Simulation summary

According to rev-vdW-DF2, the reaction CHCHO* → C2H2* + O* on Mo(111) has a C-O distance in the transition state (breaking bond) of 1.93 Å, a magnitude of the transition state's imaginary frequency (rigid slab) of 379 cm-1, a net Bader charge on the adsorbate in the transition state of -1.82 e and a zero-point correction to the forward barrier of -0.12 eV.
According to rev-vdW-DF2, the loss of one O atom from adsorbed HCHO to the Ru(10-15) surface, leaving CH2* and O* has a C-O distance in the transition state (breaking bond) of 1.94 Å, a magnitude of the transition state's imaginary frequency (rigid slab) of 471 cm-1, a net Bader charge on the adsorbate in the transition state of -0.91 e and a zero-point correction to the forward barrier of -0.08 eV.